Computed values

* monoclinic hafnia in P2$_1$/c, No. 14, defect pair of In on the Hf site and Lu on the Hf site (In$_\text{Hf}$–Lu$_\text{Hf}$), charge -1, spin 1/2, about C1 symmetry, nucleus: Lu with 7 O at 2.15 to 2.30 Å, part of the defect, 2.23 Å from the atom with the most spin: PBEsol on HSE06 geometries (remark: this charge is never the stable one; the isotropic part lacks core polarization) isotropic ¹⁷⁵Lu hyperfine coupling a -21.8 MHz, axial ¹⁷⁵Lu hyperfine coupling b (A∥ = a + 2b) 0.85 MHz